DFT results

According to BLYP, LiNbO3-type ZnSnO3 (#161) (+2% biaxial strain in the (11-20) plane) has a volume of 12.5 Å³/atom.